Q: What does DFT (r2SCAN) give for the Ca-Y-In compound Ca2YIn3 (P4/mmm, #123)?
A: The EFG Vzz (Ca) is -0.28 ×10²¹ V/m², the Ca-site field-gradient asymmetry parameter is 0.00, the magnitude of CQ(Ca) is 0.274 MHz, the highest ν_NQR(Ca) is 0.059 MHz, the EFG Vzz (Y) is 3.30 ×10²¹ V/m² and the Y-site field-gradient asymmetry parameter is 0.00.

Task: estimate the r2SCAN+U result for copper cobalt oxide (Cu2Co3O8) (P-1, #2).
Answer: EFG Vzz (Cu) 2.80 ×10²¹ V/m², Cu-site field-gradient asymmetry parameter 0.39, magnitude of CQ(Cu) 14.9 MHz and highest ν_NQR(Cu) 7.63 MHz